{"formula": "Ca9Sc2O12", "sg": "Cmcm, #63", "xc": "HSE06", "theoretical least direct gap [eV]": 5.16, "density [g/cm³]": 3.51, "energy above competing phases [meV/atom]": 44}
{"formula": "Ni4Ge3Si", "sg": "P21/m", "case": "(012) surface, no spin", "xc": "r2SCAN+rVV10", "surface energy [J/m2]": 1.7}
{"formula": "SrCuP", "sg": "P63/mmc", "xc": "r2SCAN+rVV10", "density [g/cm³]": 4.93, "energy above competing phases [meV/atom]": -125, "cohesive energy [eV/atom]": 4.17}
{"formula": "V2(BF4)F6", "sg": "P1, #1", "xc": "r2SCAN+U+rVV10", "net moment [μB/atom]": 0.0}
{"formula": "TiNb3O4", "sg": "P-3m1, #164", "xc": "r2SCAN", "bulk modulus [GPa]": 240}
{"formula": "Mn2Rh3Sb", "sg": "P-3m1", "case": "(11-21) surface", "xc": "r2SCAN", "surface energy [J/m2]": 1.7}
{"formula": "BaSrTi2O6", "sg": "Fm-3m, #225", "xc": "r2SCAN", "energy of formation [eV/atom]": -3.4}
{"formula": "PtTa2O7", "sg": "C2/c, #15", "xc": "r2SCAN", "theoretical band gap [eV]": 1.5}
{"formula": "TiCoGa4Al", "sg": "P4/mmm", "case": "(101) surface, no spin", "xc": "r2SCAN+rVV10", "work function [eV]": 4.2}
{"formula": "PbSiO4", "sg": "I41/amd, #141", "xc": "r2SCAN+rVV10", "volume [Å³/atom]": 12}
{"formula": "Bi14WO24", "sg": "P1", "xc": "HSE06", "theoretical least direct gap [eV]": 3.85, "theoretical band gap with spin-orbit coupling [eV]": 3.47}
{"formula": "La3MnAlS7", "sg": "P63, #173", "xc": "HSE06", "theoretical least direct gap [eV]": 3.11}
{"formula": "Li8TaO6", "sg": "P-1", "xc": "r2SCAN", "energy of formation [eV/atom]": -2.2}
{"formula": "SrCaTeSe", "sg": "P4/nmm, #129", "xc": "r2SCAN+rVV10", "volume [Å³/atom]": 31}
{"formula": "Cs2Hf9N12", "sg": "C2/m, #12", "xc": "r2SCAN", "density [g/cm³]": 9.88, "energy above competing phases [meV/atom]": 37, "cohesive energy [eV/atom]": 6.72, "states at Fermi level [per eV per atom]": 0.17}
{"formula": "PaOI3", "sg": "C2/m", "xc": "r2SCAN+rVV10", "density [g/cm³]": 5.99, "energy above competing phases [meV/atom]": -28, "cohesive energy [eV/atom]": 4.71}
{"formula": "NiIrGe2", "sg": "Pmn21", "case": "(011) surface, no spin", "xc": "r2SCAN", "surface energy [J/m2]": 1.7}
{"formula": "Y2Se3", "sg": "Fddd, #70", "xc": "r2SCAN+rVV10", "volume [Å³/atom]": 29}
{"formula": "Ta3Mo2Si2N8(0001) surface", "sg": "P63/mmc, #194", "xc": "r2SCAN", "work function [eV]": 5.4}
{"formula": "CsBiWO6", "sg": "Pnma, #62", "xc": "HSE06", "theoretical band gap [eV]": 2.6}
{"formula": "Cs3SbS4(0 1 1) surface", "sg": "Pnma, #62", "xc": "r2SCAN+rVV10", "ionization energy [eV]": 5.2}
{"formula": "LuScO2", "sg": "R-3m, #166", "case": "compare: mixture", "xc": "PBEsol against the same mixture relaxed again", "energy in PBEsol above the mixture of its competing phases [meV per atom]": 56}
{"formula": "MgZrAs2(10-10) surface", "sg": "P63mc, #186", "xc": "r2SCAN", "work function [eV]": 4.9}
{"formula": "LiLa2BiO6(0 1 1) surface", "sg": "P21/c, #14", "xc": "r2SCAN", "surface energy [J/m2]": 0.9}